First-principles data

Q: What does r2SCAN give for a sheet of W3S4Se2 (remark: doubtful)?
A: The ionization potential is 5.93 eV.

Task: estimate the PBE result for beta-FeB (space group Pnma) (-1% biaxial strain in the (001) plane).
Answer: maximum first-shell B–neighbour separation r_max 1.784 Å and relative change in the (001) interplanar spacing 0.808 %